DFT results

We ran LC-ωPBE-D3(BJ)/SMD//B3LYP-D4 on the aqueous cleavage of the Si-O bond of Si(OSi(OH)3)(OH)2-OSi(OH)3 (a cluster model of SiO2) by F⁻ (3 further explicit waters, etchant at 1 mol/L, associative path) (remark: this method missed its lab check; the change with temperature is unreliable) and found that its log10 of the Eyring rate constant per bond (s⁻¹) at 80 °C and 1 M etchant is 2.6.
When the cleavage of the silicon–bromine bond by aqueous F⁻ on a halogen-etched silicon surface modeled as a Si(SiH3)3–Br cluster (with 3 extra explicit water molecules and 1 M etchant, via an associative route) is calculated with r2SCAN-D4/SMD//B3LYP-D4 (remark: this method missed its lab check; the change with temperature is unreliable; rough, as its top isn't a saddle), the log10 of the Eyring rate constant per bond (s⁻¹) at 80 °C and 1 M etchant is 3.7.
We ran DLPNO-CCSD(T)/CBS//B3LYP-D4 plus ωB97M-V/SMD solvation on H3O⁺-mediated Si–O bond hydrolysis in Si(OSiH3)(OH)2–OSiH3 (SiO2 cluster model) in aqueous solution (with 3 extra explicit water molecules and 1 M etchant, via an associative route) (remark: this method missed its lab check; the change with temperature is unreliable; probably too high, as the hydronium must stay beside the bond) and found that its log10 of the Eyring rate constant per bond (s⁻¹) at 80 °C and 1 M etchant is -2.8 and its log10 of the Eyring rate constant per bond (s⁻¹) at 160 °C and 1 M etchant is -1.9.
When the aqueous cleavage of the Ge-Ge bond of GeH2(GeH3)-GeH3 (a cluster model of germanium) by two HF (explicit solvation by 3 extra waters, 1 molar etchant in preassociated form, direct channel, not via an adduct) is calculated with PBE0-D3(BJ)/SMD//B3LYP-D4 (remark: this method missed its lab check; the change with temperature is unreliable; ωB97M-V's barriers for Ge and SiGe are far above those from measured etch rates), the log10 of the reaction rate per bond in 1/s from the Eyring equation at 80 °C with the preassociated etchant complex at 1 M is -13.2.
We ran r2SCAN-D4/SMD//B3LYP-D4 on the reaction in which NH3 cleaves the B–O bond of the borosilicate glass model fragment B(OH)2-OSi(OH)3 in an aqueous medium (with 3 extra explicit water molecules and 1 M etchant, via an associative route) (remark: this method missed its lab check; the change with temperature is unreliable) and found that its log10 of the Eyring rate constant per bond (s⁻¹) at 80 °C and 1 M etchant is -2.0.
We ran r2SCAN-D4/SMD//B3LYP-D4 on the aqueous cleavage of the Si-N bond of Si(NH2)3-NH2 (a cluster model of silicon nitride) by water (3 further explicit waters, in pure water, associative path) (remark: this method missed its lab check; the change with temperature is unreliable; ωB97M-V's Si-N barriers are far below those from measured etch rates) and found that its log10 k (Eyring, per bond, k in s⁻¹, 80 °C, pure water) is 2.3 and its log10 k (Eyring, per bond, k in s⁻¹, 160 °C, pure water) is 2.8.
We ran ωB97M-V/C-PCM//B3LYP-D4 on the attack of HF2⁻ on Si(CH3)3-OSi(OH)3 (a cluster representing a silylated oxide or low-κ dielectric film) that breaks the Si–O bond in water (with 3 extra explicit water molecules and 1 M etchant, via an associative route) (remark: this method missed its lab check; the change with temperature is unreliable) and found that its log10 of the Eyring rate constant per bond (s⁻¹) at 80 °C and 1 M etchant is -2.1.
We ran r2SCAN-D4/SMD//B3LYP-D4 on the aqueous cleavage of the Si-N bond of Si(NH2)(OH)2-N(SiH3)2 (a cluster model of silicon nitride) by acid hydrolysis with H3O⁺ (3 further explicit waters, etchant at 1 mol/L, associative path) (remark: this method missed its lab check; the change with temperature is unreliable; ωB97M-V's Si-N barriers are far below those from measured etch rates) and found that its log10 of the Eyring rate constant per bond (s⁻¹) at 80 °C and 1 M etchant is 8.4 and its log10 of the Eyring rate constant per bond (s⁻¹) at 160 °C and 1 M etchant is 7.1.
When aqueous Si-O scission with H3PO4 as the etching species (Si(OSiH3)(OH)2-OSiH3 cluster for SiO2) (with 3 extra explicit water molecules and 1 M etchant, via an associative route) is calculated with LC-ωPBE-D3(BJ)/SMD//B3LYP-D4 (remark: this method missed its lab check; the change with temperature is unreliable), the log10 of the Eyring rate constant per bond (s⁻¹) at 80 °C and 1 M etchant is 1.4 and the log10 of the Eyring rate constant per bond (s⁻¹) at 160 °C and 1 M etchant is 1.3.
When the aqueous oxidation of the Ge-Si bond of GeH2(SiH3)-SiH3 (a cluster model of SiGe) by peracetic acid (3 further explicit waters, etchant at 1 mol/L, one-step oxidation) is calculated with LC-ωPBE-D3(BJ)/SMD//B3LYP-D4 (remark: this method missed its lab check; the change with temperature is unreliable; ωB97M-V's barriers for Ge and SiGe are far above those from measured etch rates), the log10 of the Eyring rate constant per bond (s⁻¹) at 80 °C and 1 M etchant is -7.8.
We ran r2SCAN-D4/SMD//B3LYP-D4 on the aqueous SiF3-CH2CH2SiH3 + H2O reaction (Si–C cleavage, cluster model of SiC or SiCO) (associative reaction in pure water with 3 more waters included explicitly) (remark: this method missed its lab check; the change with temperature is unreliable) and found that its log10 k (Eyring, per bond, k in s⁻¹, 80 °C, pure water) is -7.3 and its log10 k (Eyring, per bond, k in s⁻¹, 160 °C, pure water) is -5.2.
When the aqueous oxidation of the Si-Sb bond of SiH2(OH)-SbH2 (a cluster model of antimony-doped silicon) by peracetic acid (microsolvated by 3 additional H2O, c(etchant) = 1 mol/L, oxidation in multiple steps) is calculated with ωB97M-V/C-PCM//B3LYP-D4 (remark: this method missed its lab check; the change with temperature is unreliable; B3LYP-D4 and ωB97M-V disagree, so the saddle may be misplaced), the log10 of the Eyring rate constant per bond (s⁻¹) at 80 °C and 1 M etchant is -2.1.
When In–O bond cleavage in In(OH)2(H2O)-OIn(OH)2(H2O) (a cluster model of In2O3) by Cl⁻ in aqueous solution (with 3 extra explicit water molecules and 1 M etchant, route where the new group first attaches to the metal) is calculated with LC-ωPBE-D3(BJ)/SMD//B3LYP-D4 (remark: this method missed its lab check; the change with temperature is unreliable; the metal has fewer neighbors than in many solids, so may react far more easily than its film; the metal may hold too few waters; ωB97M-V's barriers on metals are below measured ones; forms with a further bridge, which can be much lower, were left out), the log10 of the Eyring rate constant per bond (s⁻¹) at 80 °C and 1 M etchant is 6.8.
We ran r2SCAN-D4/SMD//B3LYP-D4 on the aqueous cleavage of the Si-O bond of SiF3-OSO2OH (a cluster model of SiO2 in sulfuric acid) by water (associative reaction in pure water with 3 more waters included explicitly) (remark: this method missed its lab check; the change with temperature is unreliable) and found that its log10 k (Eyring, per bond, k in s⁻¹, 80 °C, pure water) is 10.5 and its log10 k (Eyring, per bond, k in s⁻¹, 160 °C, pure water) is 10.9.
When HF-induced Si–O bond scission in Si(CH3)2(OH)–OH (low-k OSG cluster model) in water (with 3 extra explicit water molecules and 1 M etchant, via an associative route) is calculated with r2SCAN-D4/SMD//B3LYP-D4 (remark: this method missed its lab check; the change with temperature is unreliable), the log10 of the Eyring rate constant per bond (s⁻¹) at 80 °C and 1 M etchant is -0.1.
We ran LC-ωPBE-D3(BJ)/SMD//B3LYP-D4 on H3O⁺-assisted cleavage of the Si–O bond by H3PO4 in water for the Si(OH)3-OSi(OH)3 cluster model of SiO2 (associative route in 1 M pre-associated etchant with 3 extra explicit solvent waters) (remark: this method missed its lab check; the change with temperature is unreliable) and found that its log10 of the reaction rate per bond in 1/s from the Eyring equation at 80 °C with the preassociated etchant complex at 1 M is 2.1 and its log10 of the reaction rate per bond in 1/s from the Eyring equation at 160 °C with the preassociated etchant complex at 1 M is 1.9.